HSE predicts that interstitial F in non-crystalline Ga-Zn oxide of metal ratio Ga:Zn = 1:1 (site where it relaxes to a fluoride ion in the -1 charge state, d(F–Zn) = 2.01, 2.03, 2.43 Å, EF = EC, μ_F = ½E(F₂)) (remark: a learned potential made the glass; not checked against measurements; one site in one model; includes a lasting rearrangement of the glass) has a formation energy in charge state -1 of -4.21 eV.
HSE gives a Si vacancy near the interface of SiO2 on relaxed Si0.5Ge0.5(001) (1.8 Å into the Si0.5Ge0.5 from interface 2, at a site bonded to 1 Ge + 1 O + 2 Si, Fermi level at the VBM of Si0.5Ge0.5, against Si) (remark: one site in one model; not converged with the cell's size; not checked against measurements) a defect formation energy in charge state 0 of 2.76 eV and a defect formation energy in charge state -1 of 3.01 eV.
r²SCAN predicts that interstitial O near the interface of HfO₂/SiO₂ on Si(001) (0.8 Å into the Si from interface 1, the upper (001) face of Si against SiO2, bonded to 2 Si at charge 0, bonded to 2 Si at charge -2, Fermi level at the VBM of Si, against O2 molecules) (remark: one site in one model; not converged with the cell's size; its depth differs with its charge; not checked against measurements) has a defect formation energy in charge state -1 of 1.11 eV.
r²SCAN+rVV10//rev-vdW-DF2 predicts that cyclo[C(O)CHCHCHCHCH] adsorbed on Rh(100) (remark: the same calculation in rev-vdW-DF2 missed its lab check) has a ΔE_form with H₂O, CH₄ and H₂ gases as the energy reference of 4.95 eV.
HSE06 (relaxed in HSE06) gives N on O's site in amorphous In-Zn oxide (In:Zn = 1:2) (at an O site originally bonded to Zn at 2.00 Å, In at 2.08 Å, Zn at 2.09 Å, In at 2.09 Å, Fermi level at the conduction band minimum, against ½N2 and ½O2) (remark: a learned potential made the glass; not checked against measurements, and a related check on crystals missed; one site in one model; may include the glass's own relaxation; a lower form of another sort isn't counted) a formation energy in charge state -1 of 4.01 eV.
HSE predicts that H interstitial near the o-HfO₂(100)/a-SiO₂ interface (2.8 Å into the amorphous SiO2 from interface 2, bonded to 1 O at charge +1, bonded to 1 Hf + 1 Si at charge -1, Fermi level at the VBM of orthorhombic HfO2, against H2 molecules) (remark: one site in one model; not checked against measurements) has a defect formation energy in charge state 0 of 2.27 eV.
optB88-vdW//rev-vdW-DF2 gives Hf(CH3OH)(MeCp)2(NH2) adsorbed on Hf/N-terminated HfN(100) (remark: the same calculation in rev-vdW-DF2 missed its lab check; some starts fell apart, so it may be short-lived) an E_form (ref. Hf(s), CH₄(g), H₂O(g), NH₃(g), H₂(g)) of 8.54 eV.
optB88-vdW//rev-vdW-DF2 predicts that single H atom on CoAl(110) (Al/Co termination) with 13.2 preadsorbed Al per nm² (simulation cell of 0.91 nm² in the surface plane) (remark: the same calculation in rev-vdW-DF2 missed its lab check on clean surfaces; the surface itself rearranges) has a ΔEf (vs. H₂(g)) of -0.42 eV and an E_ads − E_ads(clean surface), positive if weaker of 0.26 eV.
HISS predicts that self-trapped holes (a peroxide at charge +2) in amorphous Ga-Zn oxide (Ga:Zn = 5:1) (within a few Å of an O site at EV, original Ga–O bond distances 1.82/1.86/1.92 Å, EF = EC, relative to the defect-free film) (remark: a learned potential made the glass; not checked against measurements, and a related check on crystals missed; one site in one model) has a formation energy in charge state +2 of 6.10 eV.
rev-vdW-DF2 predicts that Al(N(CH3)2)2Cp adsorbed on Al/Cu-terminated θ-CuAl2(101) (remark: this method missed its lab check; the surface itself rearranges) has a ΔEf (reference: Al(N(CH₃)₂)2Cp gas) of -2.35 eV and a formation energy taking Al(s), CH₄(g), NH₃(g) and H₂(g) as the reference states of 6.88 eV.
RPBE//rev-vdW-DF2 gives c-C(CH₃)(SiH₂)CHCHCHCH adsorbed on HfSi(210) with Si termination (cell axes b < c < a) (remark: the same calculation in rev-vdW-DF2 missed its lab check) a ΔE_form with CH₄, SiH₄ and H₂ gases as the energy reference of 7.43 eV.
r²SCAN+rVV10//rev-vdW-DF2 predicts that CH3CHI adsorbed on Ru(0001) precovered with 1.3 PhEt per nm² (1.59 nm² cell, PhEt: ethylbenzene) (remark: the same calculation in rev-vdW-DF2 missed its lab check on clean surfaces; an adsorbed state may be short-lived) has a ΔE_form with CH₄, HI and H₂ gases as the energy reference of 2.05 eV.